Computed values

CsOsHBr<sub>6</sub> (P-1) by r2SCAN+rVV10 -> nearest neighbours (H–Br) 1.71 Å, nearest neighbours (Os–Br) 2.47 Å, nearest neighbours (Cs–Br) 3.70 Å
Ca<sub>2</sub>Al<sub>3</sub>Si<sub>3</sub>O<sub>13</sub> (P2<sub>1</sub>/m) by DFT-r2SCAN -> other spins edge below the valence band top 0.11 eV, other spins edge above the conduction band bottom 5.22 eV